According to rev-vdW-DF2, the band of the scissor of SiH2 bonded to two Si (one mode per cell) at the reacting site before the step H* + H* → H2(g) (with both atoms from the first of two neighbouring top atoms that aren't dimerised (SiH-H and GeH-H); each site atom also has an outer H) on Si(001)(2×1)-H (cell covering 2.4 square nanometres) (remark: not checked against measurements) has an infrared intensity (per cell, field normal to the surface) of 15 km/mol.
At the r2SCAN+rVV10 level, the band of the antisymmetric N-C stretch of CH3 bonded to N (mixed with the skeletal bend at Hf bonded to five N; 2 modes per cell) at the reacting site after the step N-H* + Hf(NMe2)4 → N-Hf(NMe2)3* + HNMe2 on NH2/H-terminated AlN(10-10) (one NH2 on each surface Al, one H on each surface N) (cell covering 0.9 square nanometres) (remark: not checked against measurements; noisy force constants; the product may have lower forms) shows an infrared intensity (per cell, field normal to the surface) of 17 km/mol.
At the DFT (PBEsol) level, the band of the scissor of CH2 bonded to C and N (mixed with the antisymmetric deformation of CH3 bonded to N; 2 modes per cell) at the reacting site after the step N-H* + Hf(NEtMe)4 → N-Hf(NEtMe)3* + HNEtMe on β-Si3N4(0001) with NH2 and NH coverages of 6.0 and 6.0 nm⁻² (cell covering 1.5 square nanometres) (remark: not checked against measurements; the product may have lower forms; rough, from few k-points) shows an infrared intensity (per cell, summed over both in-plane directions) of 8.8 km/mol.
At the r2SCAN+rVV10 level, the band of the twist of SiH2 bonded to I and O (one mode per cell) at the reacting site after the step O-H* + SiH2I2 → O-SiH2I* + HI on amorphous SiO2 with 4.1 OH per nm² (1.5 nm² cell) (remark: not checked against measurements; one small patch, and a learned potential made the glass; the product may have lower forms) shows an infrared intensity (per cell, field normal to the surface) of 17 km/mol.
At the rev-vdW-DF2 level, the band of the N-H stretch of NH bonded to C and Hf (one mode per cell) at the reacting site after the step OH* + aniline → NHPh* + H2O on hydroxylated monoclinic HfO2(-111) slab carrying 2.3 bridging and 2.3 terminal OH groups per square nanometer (cell covering 1.3 square nanometres) (remark: not checked against measurements; the product may have lower forms) shows an infrared intensity (per cell, field normal to the surface) of 3.3 km/mol.
At the rev-vdW-DF2 level, the band of the C-H stretch of CH3 bonded to Si (one mode per cell) at the reacting site after the step SiMe3(NMe2) → SiMe3* + NMe2* on clean alpha-Al2O3 (0001) (cell covering 1.4 square nanometres) (remark: not checked against measurements; the product may have lower forms) shows an infrared intensity (per cell, field normal to the surface) of 0.1 km/mol.
According to DFT (PBEsol), the band of the antisymmetric Hf-Cl stretch of Cl bonded to Hf (2 modes per cell) at the reacting site after the step Ge-H* + HfCl4 → Ge-HfCl3* + HCl on Ge(100)-(2×1)-H phase with all dimers doubly occupied as H–Ge–Ge–H (cell covering 1.3 square nanometres) (remark: not checked against measurements; the product may have lower forms) has an infrared intensity (per cell, field normal to the surface) of 1.1 km/mol.
At the DFT (PBEsol) level, the band of the scissor of AsH2 bonded to Si (one mode per cell) at the reacting site after the step AsH3(g) → AsH2* + H* (at the two atoms of one dimer (bare Si and bare Si)) on clean Si0.5Ge0.5(001)-2×1 (cell covering 2.5 square nanometres) (remark: not checked against measurements; the product may have lower forms) shows an infrared intensity (per cell, field normal to the surface) of 1.2 km/mol.
At the DFT (PBEsol) level, the band of the antisymmetric N-H stretch of weakly hydrogen-bonded NH2 bonded to Ga (the lower in wavenumber of 2 such; 3 modes per cell) on GaN(0001), with NH2 on three in four of the top Ga atoms and NH3 on the rest (1.0 nm² cell) (remark: not checked against measurements; the slab has an unscreened polarization field; rough, from few k-points) shows an infrared intensity (per cell, summed over both in-plane directions) of 440 km/mol.